DFT results

formula & symmetry & system & method & result \\
\hline
Pt-Cu-Zn compound Pt2CuZn & R-3m & (11-20) surface, 4.1 Å thick & MACE-MPA-0 (machine-learned potential) & γ_surf 1.61 J/m2 \\
Ta-Ru compound Ta8Ru & I4/mmm & (110) surface, 13.8 Å thick & DFT (r2SCAN) & work function 4.88 eV \\